1. alpha-Ge<sub>3</sub>N<sub>4</sub>, +4.5% biaxial strain in the (0001) plane: DFT (LDA) volume 13.1 Å³/atom